{"formula": "CsNaCl2", "sg": "R-3m", "case": "-1.5% biaxial strain in the (0001) plane", "xc": "PET-OMAD-S (machine-learned potential)", "mean atomic volume [Å3/atom]": 29.8}
{"formula": "Nb2VHfN4", "sg": "P2/m", "xc": "PBEsol", "mean atomic volume [Å3/atom]": 10.3}
{"formula": "CuTlO2", "sg": "P4/mmm", "case": "at 12 GPa", "xc": "PBE", "mean atomic volume [Å3/atom]": 12.2}
{"formula": "MoWTe4", "sg": "Pm", "xc": "rVV10", "mean atomic volume [Å3/atom]": 26.9}
{"formula": "InZnScO4", "sg": "R3m", "xc": "PBEsol", "mean atomic volume [Å3/atom]": 12.5}
{"formula": "wolframite-type TaScO4", "xc": "PBE", "mean atomic volume [Å3/atom]": 11.9}
{"formula": "MoPt2Ni3Si6", "sg": "P4mm", "xc": "optB88-vdW", "mean atomic volume [Å3/atom]": 13.6}
{"formula": "pyrite-type CdSe2", "sg": "Pa-3", "xc": "PET-OMAD-S (machine-learned potential)", "mean atomic volume [Å3/atom]": 24.1}
{"formula": "InGaSSe", "sg": "P3m1", "xc": "MACE-MPA-0+D3(BJ) (machine-learned potential)", "mean atomic volume [Å3/atom]": 26.0}
{"formula": "WNbS4", "sg": "P-6m2", "case": "-1% uniaxial deformation along [11-20]", "xc": "PBE+D3(BJ)", "mean atomic volume [Å3/atom]": 17.9}
{"formula": "La2LuAl3S9", "sg": "Cmmm", "case": "at 6 GPa", "xc": "MACE-MPA-0 (machine-learned potential)", "mean atomic volume [Å3/atom]": 19.0}
{"formula": "Pt3MgN3F3", "sg": "Pm", "case": "-3% isotropic strain within the (001) plane", "xc": "PBE", "mean atomic volume [Å3/atom]": 13.3}
{"formula": "Ni2CoFe", "sg": "R-3m", "xc": "PET-OMat-S (machine-learned potential)", "mean atomic volume [Å3/atom]": 11.0}
{"formula": "Ga5PAs4", "sg": "R3m", "xc": "SevenNet-0+D3(BJ) (machine-learned potential)", "mean atomic volume [Å3/atom]": 22.3}
{"formula": "GeSnC", "sg": "P3m1", "xc": "PBEsol", "mean atomic volume [Å3/atom]": 18.4}
{"formula": "Zn2PbSn", "sg": "Pm", "case": "+2% biaxial strain in the (001) plane", "xc": "optB86b-vdW", "mean atomic volume [Å3/atom]": 22.9}